Computed values

orthorhombic ordered Hf$_{0.25}$Ti$_{0.25}$Zr$_{0.5}$O$_{2}$ (space group C222) by PBEsol (remark: doubtful: the cell and its end members may not have kept one structure) => mixing energy relative to HfZrO$_{4}$ and TiZrO$_{4}$ in the I-4m2 structure 3.390 meV per atom